DFT results

[HSE06-D3(BJ)//r2SCAN+rVV10] hydroxylated α-cristobalite SiO2(101) (4.9 OH/nm², single silanols), etch step (*O)3TiF + HF(g) + H2O(g) → (*O)2TiF2···*OH + H2O(g) (HF adding across the Ti-O back bond, with H2O as the proton's relay; Ti in place of the reacting Si atom), periodic slab with a lateral area of 1.63 nm² (remark: not checked against measurements; a lower adsorbed state, with the proton already passed, may exist): co-adsorption energy of both molecules before reaction (negative if bound) = -1.42 eV
[r2SCAN+rVV10] (2×1)-reconstructed Si(100) carrying one H on every dimer atom, etch step (*Si)2(*SiH)SiH + H2O(g) + H2O(g) → (*Si)2(*SiH)Si(OH) + H2(g) + H2O(g) (H2O replacing H, with a second H2O as the proton's relay), lateral cell area of 1.18 nm² (remark: not checked against measurements): co-adsorption energy of both molecules before reaction (negative if bound) = -0.66 eV, reaction energy (from the separated reactants to the separated products) = -0.60 eV, reaction energy (from the separated reactants to the adsorbed products, before desorption) = -1.07 eV, desorption energy of both gaseous products = 0.47 eV